LDA predicts that NTiV [P2_1/c] has a near-Fermi-level density of states (DOS, window half-width ≈ 0.4 eV) of 0.631 states/eV per atom. r2SCAN gives Sn substituting for Al (site 4 of 4) in WMoCuAl9 [P312] (1 in 27) a near-Fermi-level density of states (DOS, window half-width ≈ 0.4 eV) of 0.437 states/eV per atom. HSE06 gives N4Nb3V [P3m1] a near-Fermi-level density of states (DOS, window half-width ≈ 0.4 eV) of 0.273 states/eV per atom. PBEsol predicts that Sn substituting for Cu in SrCuO2 [Cmcm] (1 in 8) has a near-Fermi-level density of states (DOS, window half-width ≈ 0.4 eV) of 0.235 states/eV per atom.